Task: estimate the PBE result for TiVO4 (I-4m2) (started as F222).
Answer: total magnetic moment per atom 0.17 μ_B/atom

Q: What does PET-MAD-S 1.6 (machine-learned potential) give for hexagonal Pd6Ge2Si (P-6)?
A: The V/N is 14.8 Å³/atom.

Q: What does PBEsol give for WMoN2 (P-3m1)?
A: The density of electronic states g(E) within roughly 0.2 eV on either side of the Fermi level is 0.431 states/eV per atom and the mean magnitude of the group velocity on the Fermi surface is 7.461 10⁵ m/s.

Task: estimate the PBEsol result for trigonal PtNi2 (P-3m1) (remark: doubtful: it includes the strain energy of another functional's geometry).
Answer: heat of formation 0.03 eV/atom

Task: estimate the PET-OMat-S (machine-learned potential) result for cubic KCuH3 (Pm-3m).
Answer: V/N 10.3 Å³/atom

Task: estimate the rigid-ion Morse (force field) result for tetragonal SrCaZrTiO6 (I-4) (under uniaxial strain of +1% in the [100] direction).
Answer: V/N 12.7 Å³/atom

Q: What does HSEsol give for cubic perovskite CsMgF3 (under uniaxial strain of +1.5% in the [111] direction)?
A: The theoretical band gap is 8.86 eV.

Q: What does PET-OMat-S (machine-learned potential) give for rhombohedral Ti8C5 (R-3m) (biaxially strained by +0.5% in the (11-20) plane)?
A: The V/N is 12.5 Å³/atom.

Q: What does PET-OMat-S (machine-learned potential) give for orthorhombic Mn2PtPd2Ni3 (Pmm2) (remark: without LO-TO splitting)?
A: The highest Γ-point phonon frequency is 250 cm^-1.

Task: estimate the PBEsol result for tetragonal SrAl2SnO6 (P4/mmm) (under 8 GPa pressure).
Answer: density of electronic states g(E) within roughly 0.2 eV on either side of the Fermi level 0.210 states/eV per atom

Q: What does SevenNet-0 (machine-learned potential) give for rhombohedral ScAlO3 (R3c) (remark: without LO-TO splitting)?
A: The highest Γ-point phonon frequency is 693 cm^-1.

Task: estimate the WC result for tetragonal ordered Hf0.5Zr0.5O2 (P-4m2) (biaxially strained by -3% in the (100) plane).
Answer: theoretical band gap 3.93 eV

Task: estimate the GFN1-xTB (tight binding) result for Nb2Mo2SSe7 (P3m1) (-0.5% biaxial strain in the (0001) plane).
Answer: density of electronic states g(E) within roughly 0.4 eV on either side of the Fermi level 0.521 states/eV per atom, energy relative to the unstrained structure 0.351 meV/atom and mean in-plane stress σ∥ (positive = tensile) -0.710 GPa

Task: estimate the r2SCAN result for orthorhombic VTaSi2 (Immm).
Answer: density of electronic states g(E) within roughly 0.2 eV on either side of the Fermi level 0.530 states/eV per atom and mean magnitude of the group velocity on the Fermi surface 5.943 10⁵ m/s

Task: estimate the PBE+D3 result for cubic ordered In0.75Ga0.25P (P-43m) (biaxially strained by -3% in the (001) plane).
Answer: harmonic mean of the directional hole effective masses 0.164 mₑ

Q: What does PBE give for monoclinic ordered Mg0.2Zn0.8O (Cm) (biaxially strained by -1% in the (100) plane)?
A: The electron band mass is 0.19 mₑ.

Q: What does PBEsol give for orthorhombic WTiO4 (Cmmm) (under uniaxial strain of +1.6% in the [010] direction)?
A: The lattice parameter a is 6.637 Å, the cell length b is 6.969 Å, the c lattice constant is 2.822 Å, the crystallographic density Dx is 7.525 g/cm3, the mean NN distance is 1.981 Å and the shortest W nearest-neighbour distance is 1.957 Å.

Q: What does SevenNet-0 (machine-learned potential) give for hexagonal ordered Hf0.5Zr0.5N (P-6m2)?
A: The min. optical phonon freq. at Γ (imag. as negative) is 134.6 cm^-1.

Task: estimate the LDA result for cubic ordered Ge2.5Si0.5N4 (F-43m) (under uniaxial strain of +1.5% in the [001] direction) (remark: doubtful).
Answer: harmonic mean of the directional hole effective masses 0.712 mₑ

Task: estimate the PBE result for tetragonal Sr2HfZrO6 (P4mm) (remark: doubtful).
Answer: harmonic mean of the directional hole effective masses 1.266 mₑ

Q: What does PBE+U give for orthorhombic EuIr2C2 (Fddd)?
A: The lattice parameter a is 6.288 Å, the cell length b is 9.591 Å and the c lattice constant is 9.774 Å.

Q: What does PBE+D3 give for trigonal ordered Hg0.25Zn0.75Te (P3m1)?
A: The harmonic mean of the directional hole effective masses is 0.158 mₑ.

Q: What does MACE-MPA-0+D3(BJ) (machine-learned potential) give for Zn5C2Te (P-62m)?
A: The arithmetic mean of the Voigt and Reuss shear moduli is 20.10 GPa, the isotropic Young's modulus in the Voigt–Reuss–Hill (VRH) scheme is 54.33 GPa, the elastic tensor component C11 is 81.14 GPa, the elastic tensor component C12 is 46.39 GPa, the elastic tensor component C13 is 25.51 GPa and the elastic tensor component C33 is 220.9 GPa.

Task: estimate the MACE-MPA-0 (machine-learned potential) result for monoclinic Co3NiCu2 (Cm) (under uniaxial strain of -2% in the [010] direction).
Answer: V/N 11.2 Å³/atom